Simulation summary

According to a collision-limit estimate on r2SCAN-D4//PBE0-D3(BJ), the gas-phase reaction SiCl2(PH3) → SiCl2 + PH3 (remark: not checked against measurements; at the collision or kT/h limit) has an upper-limit estimate of log10(k∞ / s⁻¹) at T = 400 °C of 13.1. At the a collision-limit estimate on ωB97M(2)//PBE0-D3(BJ) level, the gas-phase reaction Ge(CH2SiMe3)Cl3 → GeCl3 + CH2SiMe3 (remark: not checked against measurements) shows an upper-limit estimate of log10(k∞ / s⁻¹) at T = 200 °C of -17.6, an upper-limit estimate of log10(k∞ / s⁻¹) at T = 300 °C of -10.9 and an upper-limit estimate of log10(k∞ / s⁻¹) at T = 400 °C of -6.2. At the a collision-limit estimate on CCSD(T)//PBE0-D3(BJ) level, the gas-phase reaction TaEt3 → TaEt2 + Et (remark: not checked against measurements; a ground state's spin is unsure) shows an upper-limit estimate of log10(k∞ / s⁻¹) at T = 200 °C of -10.7, an upper-limit estimate of log10(k∞ / s⁻¹) at T = 300 °C of -5.4 and an upper-limit estimate of log10(k∞ / s⁻¹) at T = 400 °C of -1.7. According to a collision-limit estimate on ωB97M-V//PBE0-D3(BJ), the gas-phase reaction YBr3 → YBr2 + Br (remark: not checked against measurements) has an upper-limit estimate of log10(k∞ / s⁻¹) at T = 200 °C of -32.3, an upper-limit estimate of log10(k∞ / s⁻¹) at T = 300 °C of -23.7 and an upper-limit estimate of log10(k∞ / s⁻¹) at T = 400 °C of -17.6. At the a collision-limit estimate on ωB97M(2)//PBE0-D3(BJ) level, the gas-phase reaction WCl5(thf) → WCl5 + THF (thf: tetrahydrofuran) (remark: not checked against measurements; spin-orbit coupling is treated only roughly) shows an upper-limit estimate of log10(k∞ / s⁻¹) at T = 200 °C of 7.5, an upper-limit estimate of log10(k∞ / s⁻¹) at T = 300 °C of 9.4 and an upper-limit estimate of log10(k∞ / s⁻¹) at T = 400 °C of 10.8. According to a collision-limit estimate on PBE0-D3(BJ), the gas-phase reaction [GaMe2(NEtMe)]2 → 2 GaMe2(NEtMe) (remark: not checked against measurements) has an upper-limit estimate of log10(k∞ / s⁻¹) at T = 200 °C of 1.7, an upper-limit estimate of log10(k∞ / s⁻¹) at T = 300 °C of 5.0 and an upper-limit estimate of log10(k∞ / s⁻¹) at T = 400 °C of 7.3. According to a collision-limit estimate on ωB97M-V//PBE0-D3(BJ), the gas-phase reaction InMe2(dmae) → InMe2 + dmae (dmae: 2-dimethylaminoethoxo) (remark: not checked against measurements) has an upper-limit estimate of log10(k∞ / s⁻¹) at T = 200 °C of -23.2, an upper-limit estimate of log10(k∞ / s⁻¹) at T = 300 °C of -15.6 and an upper-limit estimate of log10(k∞ / s⁻¹) at T = 400 °C of -10.2. According to a collision-limit estimate on r2SCAN-D4//PBE0-D3(BJ), the gas-phase reaction InH2(NHMe) → InH2 + NHMe (remark: not checked against measurements) has an upper-limit estimate of log10(k∞ / s⁻¹) at T = 200 °C of -11.4, an upper-limit estimate of log10(k∞ / s⁻¹) at T = 300 °C of -6.3 and an upper-limit estimate of log10(k∞ / s⁻¹) at T = 400 °C of -2.7. At the a collision-limit estimate on ωB97M(2)//PBE0-D3(BJ) level, the gas-phase reaction SiF3(dmp) → SiF3 + dmp (dmp: 3-dimethylaminopropyl) (remark: not checked against measurements) shows an upper-limit estimate of log10(k∞ / s⁻¹) at T = 200 °C of -26.8, an upper-limit estimate of log10(k∞ / s⁻¹) at T = 300 °C of -18.4 and an upper-limit estimate of log10(k∞ / s⁻¹) at T = 400 °C of -12.6. At the a collision-limit estimate on ωB97M-V//PBE0-D3(BJ) level, the gas-phase reaction AlCl3(NCMe) → AlCl3 + MeCN (NCMe: acetonitrile) (remark: not checked against measurements) shows an upper-limit estimate of log10(k∞ / s⁻¹) at T = 200 °C of 4.5, an upper-limit estimate of log10(k∞ / s⁻¹) at T = 300 °C of 6.8 and an upper-limit estimate of log10(k∞ / s⁻¹) at T = 400 °C of 8.4. At the a collision-limit estimate on PBE0-D3(BJ) level, the gas-phase reaction MoCl2(OiPr)3 → MoCl2(OiPr)2 + OiPr (remark: not checked against measurements) shows an upper-limit estimate of log10(k∞ / s⁻¹) at T = 200 °C of -8.8, an upper-limit estimate of log10(k∞ / s⁻¹) at T = 300 °C of -3.7 and an upper-limit estimate of log10(k∞ / s⁻¹) at T = 400 °C of -0.2. At the a collision-limit estimate on ωB97M(2)//PBE0-D3(BJ) level, the gas-phase reaction Sr(triaz)2 → Sr(triaz) + triaz (triaz: 1,3-diisopropyltriazenido) (remark: not checked against measurements) shows an upper-limit estimate of log10(k∞ / s⁻¹) at T = 200 °C of -23.7, an upper-limit estimate of log10(k∞ / s⁻¹) at T = 300 °C of -15.9 and an upper-limit estimate of log10(k∞ / s⁻¹) at T = 400 °C of -10.5. According to a collision-limit estimate on r2SCAN-D4//PBE0-D3(BJ), the gas-phase reaction ReI3 → ReI2 + I (remark: not checked against measurements) has an upper-limit estimate of log10(k∞ / s⁻¹) at T = 200 °C of -8.8, an upper-limit estimate of log10(k∞ / s⁻¹) at T = 300 °C of -4.6 and an upper-limit estimate of log10(k∞ / s⁻¹) at T = 400 °C of -1.7. According to a collision-limit estimate on ωB97M-V//PBE0-D3(BJ), the gas-phase reaction W(C6H6)(CO)3 → W(C6H6)(CO)2 + CO (remark: not checked against measurements; a ground state's spin is unsure) has an upper-limit estimate of log10(k∞ / s⁻¹) at T = 200 °C of -8.1, an upper-limit estimate of log10(k∞ / s⁻¹) at T = 300 °C of -3.5 and an upper-limit estimate of log10(k∞ / s⁻¹) at T = 400 °C of -0.3. At the a collision-limit estimate on CCSD(T)//PBE0-D3(BJ) level, the gas-phase reaction InCl2Br → InClBr + Cl (remark: not checked against measurements) shows an upper-limit estimate of log10(k∞ / s⁻¹) at T = 200 °C of -21.7, an upper-limit estimate of log10(k∞ / s⁻¹) at T = 300 °C of -14.9 and an upper-limit estimate of log10(k∞ / s⁻¹) at T = 400 °C of -10.1. At the a collision-limit estimate on CCSD(T)//PBE0-D3(BJ) level, the gas-phase reaction Y(tBu)3 → Y(tBu)2 + tBu (remark: not checked against measurements) shows an upper-limit estimate of log10(k∞ / s⁻¹) at T = 200 °C of -6.9, an upper-limit estimate of log10(k∞ / s⁻¹) at T = 300 °C of -2.1 and an upper-limit estimate of log10(k∞ / s⁻¹) at T = 400 °C of 1.2. According to a collision-limit estimate on r2SCAN-D4//PBE0-D3(BJ), the gas-phase reaction SiCl3(OAc) → SiCl3 + OAc (remark: not checked against measurements) has an upper-limit estimate of log10(k∞ / s⁻¹) at T = 200 °C of -28.1, an upper-limit estimate of log10(k∞ / s⁻¹) at T = 300 °C of -19.7 and an upper-limit estimate of log10(k∞ / s⁻¹) at T = 400 °C of -13.8. At the a collision-limit estimate on CCSD(T)//PBE0-D3(BJ) level, the gas-phase reaction NbF4I → NbF4 + I (remark: not checked against measurements) shows an upper-limit estimate of log10(k∞ / s⁻¹) at T = 200 °C of -5.9, an upper-limit estimate of log10(k∞ / s⁻¹) at T = 300 °C of -2.0 and an upper-limit estimate of log10(k∞ / s⁻¹) at T = 400 °C of 0.8. According to a collision-limit estimate on PBE0-D3(BJ), the gas-phase reaction BiCl2(OtBu) → BiCl2 + OtBu (remark: not checked against measurements) has an upper-limit estimate of log10(k∞ / s⁻¹) at T = 200 °C of -7.3, an upper-limit estimate of log10(k∞ / s⁻¹) at T = 300 °C of -2.7 and an upper-limit estimate of log10(k∞ / s⁻¹) at T = 400 °C of 0.6. At the a collision-limit estimate on PBE0-D3(BJ) level, the gas-phase reaction Hf(NMe2)3(OSiMe3) → Hf(NMe2)3 + OSiMe3 (remark: not checked against measurements) shows an upper-limit estimate of log10(k∞ / s⁻¹) at T = 200 °C of -43.2, an upper-limit estimate of log10(k∞ / s⁻¹) at T = 300 °C of -32.3 and an upper-limit estimate of log10(k∞ / s⁻¹) at T = 400 °C of -24.5. According to a collision-limit estimate on CCSD(T)//PBE0-D3(BJ), the gas-phase reaction Hf(NHtBu)(OMe)3 → Hf(OMe)3 + NHtBu (remark: not checked against measurements) has an upper-limit estimate of log10(k∞ / s⁻¹) at T = 200 °C of -24.0, an upper-limit estimate of log10(k∞ / s⁻¹) at T = 300 °C of -15.9 and an upper-limit estimate of log10(k∞ / s⁻¹) at T = 400 °C of -10.3. At the a collision-limit estimate on PBE0-D3(BJ) level, the gas-phase reaction Se(NiPr2)2 → Se(NiPr2) + NiPr2 (remark: not checked against measurements) shows an upper-limit estimate of log10(k∞ / s⁻¹) at T = 200 °C of 4.6, an upper-limit estimate of log10(k∞ / s⁻¹) at T = 300 °C of 7.4 and an upper-limit estimate of log10(k∞ / s⁻¹) at T = 400 °C of 9.4. According to a collision-limit estimate on ωB97M(2)//PBE0-D3(BJ), the gas-phase reaction WCl3(OH)3 → WCl2(OH)3 + Cl (remark: not checked against measurements) has an upper-limit estimate of log10(k∞ / s⁻¹) at T = 200 °C of -9.4, an upper-limit estimate of log10(k∞ / s⁻¹) at T = 300 °C of -4.8 and an upper-limit estimate of log10(k∞ / s⁻¹) at T = 400 °C of -1.5. According to a collision-limit estimate on ωB97M(2)//PBE0-D3(BJ), the gas-phase reaction NiCl2(SMe2) → NiCl2 + Me2S (remark: not checked against measurements) has an upper-limit estimate of log10(k∞ / s⁻¹) at T = 200 °C of 4.4, an upper-limit estimate of log10(k∞ / s⁻¹) at T = 300 °C of 6.6 and an upper-limit estimate of log10(k∞ / s⁻¹) at T = 400 °C of 8.1.